Calculated properties

gas-phase reaction Si(NHEt)(NMe2)3 → Si(NH2)(NMe2)3 + C2H4
functional: r2SCAN-D4//PBE0-D3(BJ)
remark: not checked against measurements
ΔH‡ (298 K), one step: 279.0 kJ/mol

diamond cubic Si [#227], fluorine interstitial paired with the carbon interstitial, charge 0, spin 1/2, about Cs symmetry, nucleus: C with 3 Si at 1.79 to 1.87 Å, part of the defect and with the most spin
functional: PBEsol on HSE06 geometries
remark: sensitive to the k-mesh
¹³C Fermi contact term a: 25.8 MHz
¹³C anisotropic hyperfine parameter b (A∥ = a + 2b): 27.4 MHz
local spin population from Voronoi analysis: 0.317 electrons

HF adsorbed on a clean amorphous Al2O3 surface, coverage 0.90 per nm², reacted: split into F (on Al) and H (on O), 1 F-H bond opened
functional: r2SCAN+rVV10
remark: not checked against measurements; one small patch, and a learned potential made the glass; other products may be lower
reactive adsorption energy from the gas (negative if exothermic): -2.64 eV

ZB GaAs, antisite arsenic on the gallium sublattice, total magnetic moment 1 μB for q = +1 and 0 μB for q = 0
functional: DD-r2SCAN + one-dimensional multiphonon theory with HSE06 coupling
remark: this level is far from its measurements; other routes probably dominate; such values missed their lab check badly, and real capture can be far faster
electron capture cross section by direct multiphonon emission at 300 K for the defect in charge state +1: 5e-18 cm²

AlH3I_ads → AlH2I_ads + H_ads on aluminum-terminated Al3Ta(110)
functional: r2SCAN+rVV10//rev-vdW-DF2
remark: the same calculation in rev-vdW-DF2 missed its lab check
activation barrier relative to the adsorbed reactant: 0.24 eV

the gas-phase reaction Zn(OiPr)2 + NH3 → Zn(NH2)(OiPr) + iPrOH
functional: transition-state theory on PBE0-D3(BJ)
remark: not checked against measurements; the saddle lies below the separated products; the reactants first form a complex; the barrier from the reactants' complex may be much higher
base-10 logarithm of the per-molecule reaction rate in s⁻¹ at 200 °C and p(co-reactant) = 100 Pa: 2.9
base-10 logarithm of the per-molecule reaction rate in s⁻¹ at 300 °C and p(co-reactant) = 100 Pa: 2.8
base-10 logarithm of the per-molecule reaction rate in s⁻¹ at 400 °C and p(co-reactant) = 100 Pa: 2.7

gaseous Si(NH2)(NMe2)2, name: amidobis(dimethylamido)silicon
functional: ωB97M-V//ωB97X-D3(BJ)
Si 3p contribution to the hole orbital after ionisation without geometry relaxation: 34 %
N 2p contribution to the hole orbital after ionisation without geometry relaxation: 31 %
Si 3s contribution to the hole orbital after ionisation without geometry relaxation: 19 %
H 1s contribution to the hole orbital after ionisation without geometry relaxation: 5 %
contribution from outside the free atoms' occupied shells to the orbital emptied by vertical ionisation: 5 %
root-mean-square radius of the orbital emptied on vertical ionisation: 1.9 Å

elementary step OCHNCHO* + O* → OCHNCO* + OH* on Cu(111)
functional: rev-vdW-DF2
remark: this method missed its lab check
activation energy relative to the separately adsorbed reactants: 1.55 eV